First-principles data

compound  space group  observed  theory  result
Cs3PtI  Pm-3m  -  r2SCAN+rVV10  volume per atom 52.8 A^3/atom
cubic CaGdMg6  Fm-3m  -  r2SCAN meta-GGA  largest site-resolved magnetic moment 7.74 Bohr magnetons; spontaneous magnetization 0.48 T; Fermi-level spin polarization magnitude 62 %; energetic preference for ferromagnetism over the lowest-lying alternative ordering 187.9 meV per magnetic atom
KSnCl3  Pnma  -  G0W0 from r2SCAN, before the exciton  calculated E_g (G0W0, no excitonic correction) 5.04 eV
B2 ScCu  Pm-3m  band gap 0 eV (CsCl type, a metal, no gap)  GGA-PBE  calculated energy band gap 0.00 eV
monoclinic CuF4Mn  Cc  -  r2SCAN meta-GGA  volume per atom 12.1 A^3/atom
Bi2Cd2Zr3S11  P-3m1  -  r2SCAN+rVV10  G 23 GPa; Young's modulus of elasticity 57 GPa
orthorhombic CsF6MnNi  Imma  -  r2SCAN+U  magnetic moment 0.00 μB/atom
Mn2F5  C2  -  r2SCAN+U  heat of formation -2.83 eV per atom